crystal & space group & method & remark & result \\
\hline
triclinic PdSe2Br6 & P-1 & r²SCAN+rVV10 & - & average volume per atom 30.2 Å^3/atom \\
Ti5O8 & F-43m & DFT-r2SCAN & the magnetic order is undecided & maximum local magnetic moment 0.55 Bohr magnetons; magnetization 0.23 T; magnitude of the spin polarization at the Fermi level 43 %; FM stabilisation energy against the most favourable competing order 4 meV per magnetic atom \\